DFT results

Formula; Symmetry; Method; Result
Al2 B2 O7 V1; R32; r2SCAN+U; net moment 0.00 μB/atom
C17H11LaO11; P-1; r2SCAN+rVV10; "mean Bader charge (La) 2.34 e; mean Bader charge (H) 0.24 e; mean Bader charge (C) 0.51 e; mean Bader charge (O) -1.25 e"
Ca3 Cd2 In1; Cmmm; r2SCAN meta-GGA; "states at the Fermi level per eV per atom of its element (Ca 3d) 0.52; states at the Fermi level per eV per atom of its element (Cd 4d) 0.006; states at the Fermi level per eV per atom of its element (In 5s) 0.040; states at the Fermi level per eV per atom of its element (In 5p) 0.48"
Ni2 P2 Sr1 Y1; P-3m1; r2SCAN meta-GGA; "mean Bader basin volume (Sr) 18.2 Å³; mean Bader basin volume (Y) 14.4 Å³; mean Bader basin volume (Ni) 15.9 Å³; mean Bader basin volume (P) 22.6 Å³"
Pb1 Se2 Sn1; P4/mmm; r2SCAN+rVV10; "absorption of a small sphere in water (400 to 700 nm) 6.6 μm²/μm³; absorption of a small sphere in water (700 to 1350 nm) 1.9 μm²/μm³"
Ni2 S3 V1; P2_1/m; r2SCAN+rVV10; "elastic constant (C44) 59.2 GPa; elastic constant (C55) 29.8 GPa; elastic constant (C66) 24.3 GPa; elastic constant (C15) 8.8 GPa; elastic constant (C25) 12.1 GPa; elastic constant (C35) 37.9 GPa"
La5Si3; I4/mcm; r2SCAN meta-GGA; "log moment slope with log volume 1.70; hydrostatic bulk modulus 52.2 GPa"
Cu1 F6 Pt1; P-1; r2SCAN meta-GGA; "elastic constant (C24) -2.6 GPa; elastic constant (C25) 9.2 GPa; elastic constant (C26) 4.1 GPa; elastic constant (C34) 3.7 GPa; elastic constant (C35) -7.3 GPa; elastic constant (C36) -3.2 GPa"
C30H28B2N2O4; P-1; r2SCAN+rVV10 shifted to the HSE06 gap; "refractive index at 589 nm (at 30° from a) 1.74; refractive index at 589 nm (at 37° from c) 1.82; refractive index at 589 nm (at 54° from b) 2.11"
Cr1 F6 Si1; P-1; r2SCAN+U; "electron mass (along c) 4.1 m_e; electron mass (along a) 9.3 m_e"
Be1 Mg1 Se2; Cm; r2SCAN meta-GGA; "bulk over shear modulus 2.11; longitudinal sound speed 5.22 km/s; transverse sound speed 2.81 km/s; mean sound speed 3.14 km/s; Debye temperature 336 K; minimum lattice thermal conductivity 0.78 W/(m K)"
Np1 O6 Pt1 Rb2; I4/mmm; r2SCAN meta-GGA; "interband ε2 (3 eV) 2.0; interband ε2 (5 eV) 2.6"